Calculated properties

Sc5Si2Te in I4/mcm by r2SCAN -> Sc 3d PDOS at E_F (states/eV/Sc atom) 0.99, Si 3p PDOS at E_F (states/eV/Si atom) 0.16, Te 5s PDOS at E_F (states/eV/Te atom) 0.011, Te 5p PDOS at E_F (states/eV/Te atom) 0.041
Mg5AgSn4 in P4/mmm by r2SCAN -> ε″ (interband, 0.5 eV) 94, ε″ (interband, 0.75 eV) 39, ε″ (interband, 1 eV) 22, ε″ (interband, 1.25 eV) 27, ε″ (interband, 1.5 eV) 25, ε″ (interband, 2 eV) 16
FePdSb6 in C2/m, 57Fe Mössbauer spectroscopy by r2SCAN -> isomer shift (IS) at the Fe site relative to α-Fe 0.34 mm/s, Fe Mössbauer ΔE_Q -0.22 mm/s, principal EFG component V_zz at the Fe site -1.21 ×10²¹ V/m², Fe quadrupolar asymmetry parameter η_Q 0.76
BaMo3(BO3)4 in C2 by r2SCAN+U -> Ba 5p orbital occupancy per atom 5.9, band center ε_5p − E_VBM of occupied Ba states -11.12 eV, Mo 4d orbital occupancy per atom 3.9, band center ε_4d − E_VBM of occupied Mo states -2.96 eV, B 2p orbital occupancy per atom 1.0, band center ε_2p − E_VBM of occupied B states -5.76 eV
CdGeO3 ilmenite by r2SCAN -> average electron effective mass 0.23 m_0
YRuGa3 in Pm-3m by r2SCAN -> principal EFG component V_zz at the Y site 8.57 ×10²¹ V/m², Y quadrupolar asymmetry parameter η_Q 0.00, principal EFG component V_zz at the Ru site 2.90 ×10²¹ V/m², Ru quadrupolar asymmetry parameter η_Q 0.00, magnitude of e²qQ/h at the Ru site 32.2 MHz, maximum ruthenium nuclear quadrupole resonance (NQR) frequency 9.67 MHz
MnPd4Au in C2/m by r2SCAN -> DOS at the Fermi level 0.43 per eV per atom
Ta2NbSi6 in C222 by r2SCAN -> Ta 5d PDOS at E_F (states/eV/Ta atom) 0.66, Nb 4d PDOS at E_F (states/eV/Nb atom) 0.70, Si 3p PDOS at E_F (states/eV/Si atom) 0.11
ScMgPd in I4mm by r2SCAN -> bare plasma frequency ω_pl 3.68 eV, root mean square (RMS) electron velocity on the Fermi surface 5.36 ×10⁵ m/s, bulk resistivity × electron mean free path 20.7 ×10⁻¹⁶ Ω m², smallest intraband plasma frequency 2.16 eV, maximum plasma frequency 4.24 eV, resistivity scaling figure of merit ρλ for the best axis 16.0 ×10⁻¹⁶ Ω m²
CaSnGeO5 in C2/c by r2SCAN + SOC -> magnitude of the valence-band spin splitting 0.00 meV, spin-splitting coefficient α_VB 0.00 eV Å, spin splitting Δ_CB 0.00 meV, conduction-band spin-splitting coefficient α 0.00 eV Å
Sc6PdTe2 in P-62m by r2SCAN -> unscreened intraband plasma energy 2.10 eV, unscreened plasma energy (minimum over polarisation directions) 1.22 eV, energy of the lowest-lying plasmon 15.07 eV, −ε_1/ε_2 at 633 nm 0.16, solar absorptance of an opaque sample 48 %, luminous transmittance of a 10 nm thick film 38 %
LiLa2Ir4Ge3 in P-4m2 by r2SCAN -> color coordinate L* 77, a* -4, CIELAB b* (+ yellow, − blue) 1, CIE 1976 a,b chroma 4
Sc3AgN in I4/mcm by r2SCAN -> volume-specific absorption cross-section σ_abs/V of a small sphere in H₂O (400–700 nm) 16 μm²/μm³, volume-specific absorption cross-section σ_abs/V of a small sphere in H₂O (700–1350 nm) 7.3 μm²/μm³
KZnAsTe3 in P2_1/m by r2SCAN+rVV10 -> magnitude of e²qQ/h at the Zn site 3.02 MHz, maximum zinc nuclear quadrupole resonance (NQR) frequency 0.875 MHz, principal EFG component V_zz at the As site -5.96 ×10²¹ V/m², As quadrupolar asymmetry parameter η_Q 0.17, magnitude of e²qQ/h at the As site 44.8 MHz, maximum arsenic nuclear quadrupole resonance (NQR) frequency 22.5 MHz
Ca10Sn6F in I-42m by r2SCAN -> d_NN(Ca–F) 2.38 angstrom, smallest tin–tin separation d_min 2.90 angstrom, d_NN(Ca–Sn) 3.18 angstrom
Mg4Sb2O in I4/mmm by r2SCAN -> electron density-of-states effective mass 0.48 m_0, CB effective density of states at 300 K 8.4e+18 cm^-3, splitting between the lowest and second-lowest conduction bands 1.69 eV, hole mass 0.37 m_0, m_dh* 1.2 m_0, valence-band effective DOS at 300 K 3.2e+19 cm^-3
La2Ag3In4Ga in P-4m2 by r2SCAN -> bandwidth of hyperbolic dispersion 0.00 eV, average interband dielectric loss factor ε″ over the 800–2500 nm band 30
Sr3Ni7B2 in R-3m by r2SCAN -> incompressibility 96 GPa
Sc3CoSn in P6_3/mmc by r2SCAN -> color coordinate L* 78, a* 1, CIELAB b* (+ yellow, − blue) -2, CIE 1976 a,b chroma 2
MgNi3B in Pm-3m by r2SCAN -> color coordinate L* 79, a* 2, CIELAB b* (+ yellow, − blue) 11, CIE 1976 a,b chroma 12
RhIn3 in Pnma by r2SCAN -> mean atomic volume 20.7 Å³/atom
Ba6Ni5O15 in R32 by r2SCAN+U -> C11 173 GPa, C12 76.4 GPa, C13 58.0 GPa, C33 263 GPa, C44 40.5 GPa, C14 -1.0 GPa
ZrCuSi2 in P4/nmm by r2SCAN -> ρ × λ (worst axis) 23.4 ×10⁻¹⁶ Ω m²
C5H16CdCl2O9P2 in P-1 by r2SCAN+rVV10 -> formation energy from the elements -0.88 eV/atom
Ba3Sr5 in Cmmm by r2SCAN -> DOS at the Fermi level 1.09 per eV per atom
Bi2SbAs in R-3m by r2SCAN+rVV10 -> bandwidth of hyperbolic dispersion 0.00 eV, average interband dielectric loss factor ε″ over the 800–2500 nm band 211
Ba2Sr2Ga3 in C2/m by r2SCAN -> mean Bader basin volume V_Bader of Ba 35.8 Å^3, mean Bader basin volume V_Bader of Sr 25.5 Å^3, mean Bader basin volume V_Bader of Ga 43.6 Å^3
Ag3FeCl2F6 in C2/m by r2SCAN+U -> principal EFG component V_zz at the Fe site -6.69 ×10²¹ V/m², Fe quadrupolar asymmetry parameter η_Q 0.30, principal EFG component V_zz at the Cl site -16.5 ×10²¹ V/m², Cl quadrupolar asymmetry parameter η_Q 0.67, magnitude of e²qQ/h at the Cl site 32.5 MHz, maximum chlorine nuclear quadrupole resonance (NQR) frequency 17.4 MHz
Pd8SiAs2 in C2/m by r2SCAN -> DOS at the Fermi level 0.35 per eV per atom
Pt9AgSn2 in P4/mmm by r2SCAN -> Pt 5d PDOS at E_F (states/eV/Pt atom) 0.88, Ag 4d PDOS at E_F (states/eV/Ag atom) 0.20, Sn 5s PDOS at E_F (states/eV/Sn atom) 0.14, Sn 5p PDOS at E_F (states/eV/Sn atom) 0.15
CdInGaTe2Se2 in C2 by HSE06 -> calculated minimum direct band gap 1.80 eV, calculated energy gap including spin-orbit interaction 1.62 eV, calculated minimum direct band gap with spin-orbit coupling 1.62 eV
BaCa3Te4 in P63/mmc by r2SCAN+rVV10 -> electron density-of-states effective mass 1.2 m_0, CB effective density of states at 300 K 3.2e+19 cm^-3, splitting between the lowest and second-lowest conduction bands 0.00 eV, hole mass 0.44 m_0, m_dh* 0.55 m_0, valence-band effective DOS at 300 K 1e+19 cm^-3